Experiment gives AlP (F-43m) a band gap of 2.4 eV (300 K). Calculations on wurtzite AlP (P63mc) with rSCAN yield a calculated largest energy gap near the Fermi level of 2.284 eV and a calculated energy gap between occupied and unoccupied states of 2.284 eV. Calculations on fcc cobalt metal(1 1 1) surface (8.0 Å slab) with WC yield a density of states N(E) averaged over approximately EF ± 0.2 eV of 0.808 states/eV per atom, a spin polarization around the Fermi energy of -62.18 % and a maximum site-projected spin moment of 1.680 μB. With vdW-DF2, we obtain for a sheet of SnPtS2Se2 (C2/m) (2 layers) a calculated minimum direct energy gap of 0.874 eV. With MACE-MPA-0+D3(BJ) (machine-learned potential), we obtain for AlInO₃ (R3c) a bulk modulus K of 173 GPa. Calculations on a substitutional Sb impurity at the Se site (Sb_Se) in SnPbSSe (Pmm2) (site fraction 1/8) with DFT-PBEsol (remark: doubtful: it includes the strain energy of another functional's geometry) yield a substitution energy of 1.43 eV. Calculations on germanium(0 0 1) surface (Cmcm) (6.6 Å layer with hydrogen surface passivation) with HSE06@PBE (remark: doubtful: the k-points may have missed a band edge, or a crossing of bands) yield an electron affinity of 3.46 eV. With SCAN, we obtain for Al₂Ga₃P₂As₃(112̄0) surface (R3m) (6.0 Å slab) an electron affinity of 4.91 eV. Experimentally, Sn4Au (phase not stated) has a formation enthalpy of -9.25 kcal/mol, or -0.0802 eV/atom (298.15 K). Calculations on eta-Sn₄Au (Ccce) with DFT (r2SCAN) yield a formation energy per atom of 0.03 eV atom⁻¹. Calculations on the neutral Mg vacancy (V_Mg) in Bi₂Mg₂Sr (P3̄m1) (30-atom host supercell, chemical potentials taken from the elemental phases) with MACE-MPA-0+D3(BJ) (machine-learned potential) yield a defect formation energy of 1.73 eV. Calculations on the (010) surface of GeSc2SeTe3 (Imm2) (5.8 Å film) with DFT (LDA) yield an IP of 4.91 eV. Calculations on the neutral Ge vacancy (V_Ge) in Ge₂As₂Te₅ (P3̄m1) (36-atom host supercell, chemical potentials taken from the elemental phases) with rev-vdW-DF2 (remark: doubtful) yield a defect formation energy of 0.42 eV. With DFT-PBE, we obtain for AlCrMo(1 1 0) surface (I4mm) (4.3 Å slab) (remark: doubtful: it includes the strain energy of another functional's geometry) a surface energy γ of 2.10 J m⁻². With WC, we obtain for AlMoB (C2/c) a density of states N(E) averaged over approximately EF ± 0.4 eV of 0.233 states/eV per atom. With AM05, we obtain for PtNiSi2 (Pmc21) (remark: doubtful: it includes the strain energy of another functional's geometry) a formation energy per atom of -0.66 eV atom⁻¹. With DFT (LDA), we obtain for Ba4Zr3PbO12 (Im-3m) (remark: doubtful) a hole effective mass mh* harmonically averaged over directions of 1.157 m_e. Calculations on Zr₄CN₃(0 1 0) surface (C2/m) (8.1 Å slab) with rVV10 yield a density of states N(E) averaged over approximately EF ± 0.2 eV of 0.485 states/eV per atom. Calculations on a sheet of BiSbSe2Te (C2/m) (1 layer) with PBE+D3(BJ) yield an electron affinity of 4.66 eV. With PBE+D3, we obtain for an atomically thin sheet of SnCuO₂ (P4mm) (number of layers: 1) (remark: doubtful) a work function Φ of 5.03 eV. With DFT-PBE, we obtain for a neutral O interstitial (Oᵢ) in manganous sulfide (I4̄m2) (32-atom simulation cell, Mn-rich chemical potentials) a defect formation energy of -1.41 eV. With PET-OMAD-S (machine-learned potential), we obtain for InAlPAs (Cm) a formation energy per atom of -0.35 eV atom⁻¹. With DFT (r2SCAN), we obtain for GeSi₃C₃Sn (Pmm2) an average volume per atom of 13.9 Å^3/atom. With PBE+U, we obtain for substitutional K on the Rb site in elpasolite FeNaRb2F6 (site fraction 1/8) a total spin magnetic moment of the cell of 20 μB and a maximum site-projected spin moment of 4.261 μB. Calculations on Pt₃Pa(0001) surface (P6₃/mmc) (7.5 Å slab) with r2SCAN+SOC yield a work function Φ of 4.25 eV. Calculations on In4AlP2As3 (R3m) with DFT-PBE yield a formation energy per atom of -0.27 eV atom⁻¹. With DFT-PBE, we obtain for the (100) surface of AgCuAs2S2 (Pmn21) (7.8 Å film) a mean nearest-neighbour distance of 2.303 Å, a film thickness (nucleus to nucleus) of 6.366 Å and a shortest nearest-neighbor distance of 2.231 Å. With rev-vdW-DF2, we obtain for an atomically thin sheet of NiO₈Cl₂ (R3̄) (2L) a net spin moment of 0.18 μB/atom. Calculations on tetragonal silver gallium disulfide(1 1 0) surface (12.0 Å slab) with DFT (r2SCAN) yield an IP of 6.22 eV. Calculations on Si₂CGe(0 1 0) surface (Cm) (3.4 Å slab) with DFT-PBEsol yield a mean nearest-neighbour distance of 1.933 Å, a film thickness (nucleus to nucleus) of 3.343 Å and a shortest nearest-neighbor distance of 1.788 Å. Calculations on SrZnNF (P4/nmm) with DFT-PBEsol yield an a-axis length of 3.660 Å and a lattice constant c of 8.370 Å. Calculations on HfSnO₄(1 0 0) surface (Cmmm) (13.5 Å slab) with DFT (r2SCAN) yield a mean nearest-neighbour distance of 2.021 Å, a film thickness (nucleus to nucleus) of 12.91 Å and a shortest nearest-neighbor distance of 1.954 Å. With DFT-PBE, we obtain for GeSi5C5Sn (P3m1) an a-axis length of 3.251 Å and a lattice constant c of 16.77 Å. Calculations on the (010) surface of GaAl4As5 (Cm) (6.0 Å film) with DFT-PBEsol yield a surface energy γ of 0.83 J m⁻².